Simulation summary

Formula  Symmetry  System  Functional  Remark  Effective mass of electrons [m₀]
monoclinic In2LiTe3I  Cm  -  HSE06  -  0.24
rhombohedral BiCa2I  R-3m  -  PBEsol  -  0.37
monoclinic phosphorus pentachloride (PCl5)  P21/c  -  rVV10  -  0.92
CsCuSe  Cmcm  -  HLE17  -  0.50
thiourea (CH4N2S) phase VI  Pnma  at 1.5 GPa  HISS  doubtful: the result may have an error that comes from the set-up or the analysis  1.66
triclinic C14H14N4O4  P-1  at 2 GPa  TASK  doubtful  2.58
monoclinic C7H13ClN2O5  P21/c  -  LDA  -  3.63
triclinic C20H10N4S2  P-1  -  rVV10  -  2.10
monoclinic ordered Hf0.5Zr0.5Mo2O8  C2  at 10 GPa  r²SCAN  -  2.20
Cd2AlIn3Se8  R-3m  -  r²SCAN  -  0.08
cubic calcium hexafluorotitanate (CaTiF6)  Fm-3m  +2% biaxial strain in the (001) plane  r²SCAN  doubtful  5.48
cubic SnBa6O8  Fm-3m  -  WC  -  0.46
cubic GaNiTa  F-43m  -  rSCAN  -  0.34
tetragonal InAlAgLiS4  I-4  +0.75% shear strain between [001] and [100]  PBEsol  -  0.26
orthorhombic MoMg3N4  Pmn21  +0.75% biaxial strain in the (010) plane  HSE06  doubtful  2.52
cubic ZnPb3Se4  P-43m  -  LMBJ  -  0.36